LuAlO3 in R3c, (11-20) surface plane, t_film = 5.2 Å / PBE / calculated smallest direct gap 3.352 eV
GaAl2AsSb2 in P3m1, (11-20) surface plane, t_film = 6.4 Å / PBEsol / calculated smallest direct gap 0.283 eV
zinc-blende GaP in F-43m, (110) surface, 13.6 Å film / HSE06@PBE / calculated smallest direct gap 2.442 eV [observed: bulk GaP (zincblende, F-43m): smallest direct gap = 2.78 eV (300 K, at zone centre)]
ScAlN2 in R3m, (11-20) surface plane, t_film = 4.8 Å / LDA / calculated smallest direct gap 1.573 eV